First-principles data

1. rhombohedral BaCu2Al (R-3m): GGA-PBEsol cell volume per atom 22 Å3/atom